{"formula": "additional rhodium atom in the amorphous As2Se3 matrix", "case": "EF − E_VBM = Eg/2", "xc": "r2SCAN+rVV10 on r2SCAN geometries", "remark": "the same calculation in r2SCAN missed its lab check; a learned potential made the glass; no lower charge was tried; the guest binds to a flaw of the glass in some cells", "ground-state charge state [e]": -1}
{"formula": "additional indium atom in the amorphous La2O3 matrix", "case": "EF − E_VBM = Eg/2", "xc": "r2SCAN+rVV10 on r2SCAN geometries", "remark": "not checked against measurements; a learned potential made the glass", "ground-state charge state [e]": 1}
{"formula": "an extra Ga atom in amorphous Ta2O5", "case": "Fermi level at mid-gap", "xc": "r²SCAN", "remark": "not checked against measurements; a learned potential made the glass", "ground-state charge state [e]": 3}
{"formula": "additional lanthanum atom in the amorphous Zr2Al2O7 matrix", "case": "EF − E_VBM = Eg/2", "xc": "HSE06 on r2SCAN geometries", "remark": "not checked against measurements; a learned potential made the glass", "ground-state charge state [e]": 3}